DFT results

When WIrO6 (space group P4/mmm) (+2.4% uniaxial strain along [001], other dimensions held) is calculated with DFT-r2SCAN, the mean distance to the closest neighbouring atom is 1.900 angstrom, the shortest W nearest-neighbour distance is 1.887 angstrom and the d_max from W to its first coordination shell is 1.933 angstrom.
When SnGeSSe (space group Pm) (+2.25% shear strain between [010] and [100]) is calculated with rev-vdW-DF2, the mean distance to the closest neighbouring atom is 2.589 angstrom, the shortest Se nearest-neighbour distance is 2.608 angstrom and the d_max from Se to its first coordination shell is 2.810 angstrom.
When LaIrGe3 (space group I4mm) (on the lattice of LaFeGe3) is calculated with DFT-PBEsol, the mean distance to the closest neighbouring atom is 2.535 angstrom and the ⟨dNN⟩ (Ir site, 5-fold coordination) is 2.396 angstrom.
When ordered Sc0.5Al0.5N (space group P4/mmm) (+1.6% biaxial strain in the (100) plane, other dimensions held) is calculated with DFT-PBEsol, the mean distance to the closest neighbouring atom is 2.162 angstrom, the shortest Sc nearest-neighbour distance is 2.162 angstrom and the d_max from Sc to its first coordination shell is 2.189 angstrom.
When Pb2ZrHfO6 (space group P4/mmm) (on the lattice of Pb2ZrTiO6) is calculated with DFT-PBE, the mean distance to the closest neighbouring atom is 2.206 angstrom and the ⟨dNN⟩ (Hf site, 6-fold coordination) is 2.041 angstrom.
We ran DFT-PBE on a sheet of TiSn2S6 (+2.25% biaxial strain in its plane) and found that its mean distance to the closest neighbouring atom is 2.536 angstrom, its z_max − z_min of the atomic positions is 2.920 angstrom, its shortest Ti nearest-neighbour distance is 2.486 angstrom and its d_max from Ti to its first coordination shell is 2.509 angstrom.
We ran DFT-PBE on NaMn2InTe4 (space group I-42m) (+4.5% uniaxial strain along [110], other dimensions held) and found that its mean distance to the closest neighbouring atom is 2.820 angstrom, its shortest Na nearest-neighbour distance is 3.101 angstrom and its d_max from Na to its first coordination shell is 3.108 angstrom.
We ran DFT-PBE on Sb2AlAs3 (space group P3m1) (on the lattice of In2AlAs3) and found that its mean distance to the closest neighbouring atom is 2.709 angstrom and its ⟨dNN⟩ (Sb site, 4-fold coordination) is 2.822 angstrom.
When ordered Hf0.5Ti0.5O2 (space group P-3m1) (on the lattice of HfSiO4) is calculated with DFT-PBE, the mean distance to the closest neighbouring atom is 1.766 angstrom and the ⟨dNN⟩ (Ti site, 4-fold coordination) is 1.717 angstrom.
When Ag2Y (space group Fd-3m) (on the lattice of Li2Y) is calculated with DFT (LDA), the mean distance to the closest neighbouring atom is 3.011 angstrom and the ⟨dNN⟩ (Ag site, 6-fold coordination) is 2.847 angstrom.
We ran DFT-PBEsol on CeRhCd2In3 (space group P-4m2) (+3% biaxial strain in the (100) plane, other dimensions held) and found that its mean distance to the closest neighbouring atom is 2.898 angstrom, its shortest Rh nearest-neighbour distance is 2.715 angstrom and its d_max from Rh to its first coordination shell is 2.820 angstrom.
When ScTaO4 (scandium orthotantalate) (space group Cmmm) (on the lattice of VTaO4) is calculated with DFT-PBE, the mean distance to the closest neighbouring atom is 1.975 angstrom and the ⟨dNN⟩ (Sc site, 6-fold coordination) is 2.056 angstrom.
We ran DFT-PBEsol on fcc elemental lithium (+3% biaxial strain in the (111) plane, other dimensions held) and found that its mean distance to the closest neighbouring atom is 3.087 angstrom, its shortest Li nearest-neighbour distance is 3.087 angstrom and its d_max from Li to its first coordination shell is 3.147 angstrom.
When ferberite (ferrous tungstate) (space group P2/c) (+1.5% shear strain between [100] and [010]) is calculated with DFT-PBEsol, the mean distance to the closest neighbouring atom is 1.893 angstrom, the shortest Fe nearest-neighbour distance is 2.029 angstrom and the d_max from Fe to its first coordination shell is 2.077 angstrom.
We ran DFT-PBE on K2NaFeF6 double perovskite (on the lattice of Rb2NaFeF6) and found that its mean distance to the closest neighbouring atom is 2.226 angstrom and its ⟨dNN⟩ (K site, 12-fold coordination) is 3.051 angstrom.
When WMoGe2Si2 (space group Cmmm) (+0.75% shear strain between [100] and [010]) is calculated with DFT-PBE, the mean distance to the closest neighbouring atom is 2.643 angstrom, the shortest Mo nearest-neighbour distance is 2.656 angstrom and the d_max from Mo to its first coordination shell is 2.740 angstrom.
When Pb2Zn3P2O2 (space group I4/mmm) (-3.6% uniaxial strain along [100], other dimensions held) is calculated with PBE+D3(BJ), the mean distance to the closest neighbouring atom is 2.313 angstrom, the shortest Pb nearest-neighbour distance is 2.563 angstrom and the d_max from Pb to its first coordination shell is 2.619 angstrom.
We ran DFT (LDA) on rock-salt HfN (space group Fm-3m) (remark: doubtful) and found that its mean distance to the closest neighbouring atom is 2.234 angstrom.
When ordered Ge0.5Si0.5O2 (space group Cmmm) (+1.12% shear strain between [001] and [100]) is calculated with DFT-PBEsol, the mean distance to the closest neighbouring atom is 1.807 angstrom, the shortest O nearest-neighbour distance is 1.798 angstrom and the d_max from O to its first coordination shell is 1.926 angstrom.
We ran DFT-PBE on half-Heusler TiNiSi (-3.6% biaxial strain in the (110) plane, other dimensions held) and found that its mean distance to the closest neighbouring atom is 2.334 angstrom, its shortest Ni nearest-neighbour distance is 2.332 angstrom and its d_max from Ni to its first coordination shell is 2.380 angstrom.
We ran DFT (LDA) on SnSi2O6 (space group C2) (on the lattice of GeSi2O6) and found that its mean distance to the closest neighbouring atom is 1.651 angstrom and its ⟨dNN⟩ (Sn site, 4-fold coordination) is 1.923 angstrom.
We ran DFT-PBE on B1 zirconium(III) nitride (+3% biaxial strain in the (001) plane, other dimensions held) and found that its mean distance to the closest neighbouring atom is 2.298 angstrom, its shortest Zr nearest-neighbour distance is 2.298 angstrom and its d_max from Zr to its first coordination shell is 2.367 angstrom.
When a sheet of NbSe2 (niobium(IV) selenide) (+1.2% uniaxial strain in its plane, at right angles to a shortest lattice vector) is calculated with DFT-PBEsol, the mean distance to the closest neighbouring atom is 2.585 angstrom, the z_max − z_min of the atomic positions is 3.332 angstrom, the shortest Nb nearest-neighbour distance is 2.585 angstrom, the d_max from Nb to its first coordination shell is 2.595 angstrom and the in-plane transverse strain is -0.423 %.
We ran DFT-PBEsol on Li6AsO5Cl (space group F-43m) (+2.25% biaxial strain in the (001) plane, other dimensions held) and found that its mean distance to the closest neighbouring atom is 1.951 angstrom, its shortest Li nearest-neighbour distance is 1.970 angstrom and its d_max from Li to its first coordination shell is 1.992 angstrom.
When CoCl2 (space group P-3m1) (on the lattice of CoBr2) is calculated with rev-vdW-DF2, the mean distance to the closest neighbouring atom is 2.473 angstrom and the ⟨dNN⟩ (Cl site, 3-fold coordination) is 2.473 angstrom.
When CsBiF4 (space group R-3m) (+2.25% shear strain between [0001] and [1-100]) is calculated with DFT-r2SCAN, the mean distance to the closest neighbouring atom is 2.426 angstrom, the shortest Cs nearest-neighbour distance is 2.923 angstrom and the d_max from Cs to its first coordination shell is 2.966 angstrom.
We ran DFT (LDA) on a sheet of WMoS4 (+1.5% biaxial strain in its plane) and found that its mean distance to the closest neighbouring atom is 2.394 angstrom, its z_max − z_min of the atomic positions is 3.086 angstrom, its shortest S nearest-neighbour distance is 2.391 angstrom and its d_max from S to its first coordination shell is 2.399 angstrom.
We ran PBE+D3(BJ) on InTe (space group R3m) (on the lattice of InSe) and found that its mean distance to the closest neighbouring atom is 2.724 angstrom and its ⟨dNN⟩ (Te site, 3-fold coordination) is 2.770 angstrom.
We ran DFT-PBE on Pb4C3Ge (space group P-43m) (+1.5% uniaxial strain along [110], other dimensions held) and found that its mean distance to the closest neighbouring atom is 2.421 angstrom, its shortest Ge nearest-neighbour distance is 2.624 angstrom and its d_max from Ge to its first coordination shell is 2.629 angstrom.
We ran rev-vdW-DF2 on ordered Sn0.5Ge0.5Se (space group Pmn2_1) (+3.6% biaxial strain in the (010) plane, other dimensions held) and found that its mean distance to the closest neighbouring atom is 2.678 angstrom, its shortest Se nearest-neighbour distance is 2.575 angstrom and its d_max from Se to its first coordination shell is 2.827 angstrom.
We ran DFT-PBE on KSbO2S (space group P4mm) (+4.5% shear strain between [001] and [110]) and found that its mean distance to the closest neighbouring atom is 2.237 angstrom, its shortest K nearest-neighbour distance is 2.756 angstrom and its d_max from K to its first coordination shell is 2.827 angstrom.
When MnCl2 (manganous chloride) (space group C2/m) (on the lattice of MnBr2) is calculated with rev-vdW-DF2, the mean distance to the closest neighbouring atom is 2.573 angstrom and the ⟨dNN⟩ (Cl site, 3-fold coordination) is 2.576 angstrom.